DFT results

formula & space group & method & calculated lowest direct bandgap [eV] & calculated band-gap energy (incl. SOC) [eV] & calculated smallest direct gap including spin–orbit coupling (SOC) [eV] \\
\hline
K$_2$BaCeS$_4$ & Imma, orthorhombic & HSE06 & 2.00 & 1.89 & 1.89 \\